According to DFT (r2SCAN), MnPd3Zn2 [P4/mmm] has a states at the Fermi level per eV per atom of its element (Mn 3d) of 0.16, a states at the Fermi level per eV per atom of its element (Pd 4d) of 0.086 and a states at the Fermi level per eV per atom of its element (Zn 3d) of 0.005.
According to DFT (r2SCAN), ZrTi2As [Cmcm] has a formation energy of -0.80 eV per atom.
At the r²SCAN+rVV10 level, C5H3NO3S [Pna21] shows a mean Bader basin volume (C) of 9.8 Å³, a mean Bader basin volume (H) of 5.5 Å³, a mean Bader basin volume (O) of 16.5 Å³, a mean Bader basin volume (N) of 7.3 Å³ and a mean Bader basin volume (S) of 23.6 Å³.
At the DFT (r2SCAN) level, Y11Mg9Ag4 [Cmmm] shows a volume of 26.4 Å³ per atom.